Computed values

DFT (PBE) run on F5 K1 O2 Si2 in C2, monoclinic finished: net magnetic moment = 0.00 μB/atom
DFT (PBE) run on Rb3BO3 in R-3c finished: net magnetic moment = 0.00 μB/atom
DFT (r2SCAN) run on cobalt titanium oxide CoTiO₃ in R3c, rhombohedral finished: net magnetic moment = 0.00 μB/atom
DFT (PBE) run on scandium nickel silicide ScNi₂Si₃ in I4/mmm, tetragonal finished: net magnetic moment = 0.00 μB/atom
DFT (r2SCAN) run on intermetallic Pd₄Sn₇Bi in P-43m, cubic finished: net magnetic moment = 0.00 μB/atom
DFT (r2SCAN) run on calcium titanium fluoride CaTiF₆ in Fm-3m, cubic finished: net magnetic moment = 0.00 μB/atom
DFT (PBE) run on B3 C2 N3 in R3m, rhombohedral finished: net magnetic moment = 0.00 μB/atom
DFT (r2SCAN) run on silver iron oxide Ag₂FeO₃ in C2, monoclinic finished: net magnetic moment = 0.67 μB/atom
r2SCAN+rVV10 run on Mo(OH)3 in P-6 finished: net magnetic moment = 0.00 μB/atom
DFT (PBE) run on cesium vanadium sulfide CsVS₂ in I-42d, tetragonal finished: net magnetic moment = 0.50 μB/atom
DFT (r2SCAN) run on As1 Ge1 Mg1 P1 in I2₁2₁2₁, orthorhombic finished: net magnetic moment = 0.00 μB/atom
DFT (PBE) run on intermetallic Pd₄Sn in I4/m, tetragonal finished: net magnetic moment = 0.00 μB/atom
DFT (PBE) run on C15 SrPd₂ finished: net magnetic moment = 0.00 μB/atom
DFT (r2SCAN) run on lutetium cobalt boride LuCoB₂ in Pnma, orthorhombic finished: net magnetic moment = 0.00 μB/atom
DFT (PBE) run on yttrium copper zinc phosphide YCuZnP₂ in P3m1, trigonal finished: net magnetic moment = 0.00 μB/atom
r2SCAN+rVV10 run on lithium silver arsenide Li₂AgAs in F-43m, cubic finished: net magnetic moment = 0.00 μB/atom
DFT (r2SCAN) run on yttrium scandium sulfide YScS₂ in R-3m, rhombohedral finished: net magnetic moment = 0.00 μB/atom
DFT (r2SCAN) run on yttrium scandium hydride Y₃ScH₄ in Fm-3m, cubic finished: net magnetic moment = 0.00 μB/atom
r2SCAN+rVV10 run on cesium lithium fluoride CsLi₄F₅ in I4₁/amd, tetragonal finished: net magnetic moment = 0.00 μB/atom
DFT (r2SCAN) run on Cr1 Ni1 O5 P1 in C2/c, monoclinic finished: net magnetic moment = 0.12 μB/atom
r2SCAN+rVV10 run on Bi2 Br5 Ga1 Te2 in P-1, triclinic finished: net magnetic moment = 0.00 μB/atom
DFT (PBE) run on intermetallic MgIr in Pm-3m, cubic finished: net magnetic moment = 0.00 μB/atom
DFT (r2SCAN) run on K2Be2O3 in P21/c finished: net magnetic moment = 0.00 μB/atom
r2SCAN+rVV10 run on KOH·2H2O in Imma finished: net magnetic moment = 0.00 μB/atom
DFT (r2SCAN) run on sodium beryllium oxide Na₆BeO₄ in P6₃mc, hexagonal finished: net magnetic moment = 0.00 μB/atom
r2SCAN+U run on B2 Cr1 Li1 O5 in P-1, triclinic finished: net magnetic moment = 0.00 μB/atom
r2SCAN+rVV10 run on Zn(OH)2 in Pmn21 finished: net magnetic moment = 0.00 μB/atom
r2SCAN+D3 run on MgF2·5H2O in P-1 finished: net magnetic moment = 0.00 μB/atom
DFT (r2SCAN) run on As1 O3 Tl1 in R-3, rhombohedral finished: net magnetic moment = 0.00 μB/atom
DFT (PBE) run on CaPd2Al3 in P6/mmm finished: net magnetic moment = 0.00 μB/atom
DFT (r2SCAN) run on BaYFe4O7 in F-43m finished: net magnetic moment = 0.00 μB/atom
DFT (r2SCAN) run on barium gallium silicide Ba₂GaSi₃ in P6/mmm, hexagonal finished: net magnetic moment = 0.00 μB/atom